Computed values

Task: estimate the PBEsol result for NiCo2Si (nickel cobalt silicide) (space group Fm-3m) (remark: doubtful: the cell is unstable against strain in DFT).
Answer: elastic modulus C11 210.3 GPa, elastic modulus C12 238.6 GPa and elastic modulus C44 146.4 GPa

Task: estimate the PBEsol result for CuGaO2 (space group P63/mmc) (on the lattice of CuInO2).
Answer: elastic modulus C11 40.65 GPa, elastic modulus C12 50.88 GPa, elastic modulus C13 26.58 GPa, elastic modulus C33 249.8 GPa and elastic modulus C44 35.74 GPa

Q: What does LDA give for copper(I) sulfide (Cu2S) (space group Pn-3m)?
A: The elastic modulus C11 is 82.68 GPa, the elastic modulus C12 is 82.80 GPa and the elastic modulus C44 is -2.20 GPa.

Task: estimate the MACE-MPA-0+D3(BJ) (machine-learned potential) result for PbBi2SnO6 (lead bismuth tin oxide) (space group R3).
Answer: elastic modulus C11 136.0 GPa, elastic modulus C12 127.5 GPa, elastic modulus C13 59.74 GPa, elastic modulus C33 69.58 GPa and elastic modulus C44 26.43 GPa

Task: estimate the PET-OMat-S (machine-learned potential) result for intermetallic NaZn2Mg2 (space group I4/mmm) (remark: doubtful: it relaxed to a cell whose proportions differ from the given one's by over 8%).
Answer: elastic modulus C11 21.72 GPa, elastic modulus C12 33.98 GPa, elastic modulus C13 24.31 GPa, elastic modulus C33 46.03 GPa and elastic modulus C44 14.63 GPa

Q: What does PET-OMat-S (machine-learned potential) give for Al2B2N3Sb (space group P3m1)?
A: The elastic modulus C11 is -2192 GPa, the elastic modulus C12 is 2494 GPa, the elastic modulus C13 is 112.9 GPa, the elastic modulus C33 is 281.5 GPa and the elastic modulus C44 is -29.14 GPa.

Q: What does MACE-MPA-0 (machine-learned potential) give for AlCuC2O6 (space group R-3)?
A: The elastic modulus C11 is 230.8 GPa, the elastic modulus C12 is 76.58 GPa, the elastic modulus C13 is 51.40 GPa, the elastic modulus C33 is 109.3 GPa and the elastic modulus C44 is 1.18 GPa.

Q: What does MACE-MPA-0 (machine-learned potential) give for CsAu3O2 (space group P-3m1) (remark: doubtful: it relaxed to a cell whose proportions differ from the given one's by over 8%)?
A: The elastic modulus C11 is 24.42 GPa, the elastic modulus C12 is 13.34 GPa, the elastic modulus C13 is 5.51 GPa, the elastic modulus C33 is 14.92 GPa and the elastic modulus C44 is 0.52 GPa.

Task: estimate the PET-MAD-S 1.6 (machine-learned potential) result for intermetallic Cd2AgAl (space group F-43m) (remark: doubtful: the cell is unstable against strain in DFT).
Answer: elastic modulus C11 50.79 GPa, elastic modulus C12 77.91 GPa and elastic modulus C44 2.15 GPa

Task: estimate the PET-OMat-S (machine-learned potential) result for Ni3SnAgLiO8 (space group R3m).
Answer: elastic modulus C11 136.9 GPa, elastic modulus C12 85.41 GPa, elastic modulus C13 73.48 GPa, elastic modulus C33 176.7 GPa and elastic modulus C44 -5.57 GPa

Q: What does SevenNet-l3i5 (machine-learned potential) give for AgTiS2 (silver titanium sulfide) (space group R3m)?
A: The elastic modulus C11 is 107.0 GPa, the elastic modulus C12 is 43.12 GPa, the elastic modulus C13 is 51.55 GPa, the elastic modulus C33 is 106.3 GPa and the elastic modulus C44 is -365.4 GPa.

Task: estimate the MACE-MPA-0 (machine-learned potential) result for CdIn2HfO6 (cadmium indium hafnium oxide) (space group P-6m2).
Answer: elastic modulus C11 154.7 GPa, elastic modulus C12 200.8 GPa, elastic modulus C13 49.78 GPa, elastic modulus C33 70.07 GPa and elastic modulus C44 29.90 GPa